Calculated properties

Formula; Space group; Functional; Cell volume per atom [Å³ per atom]
CdCuAgGeSe2S2; C2, no. 5; PBE0-1/3; 23.0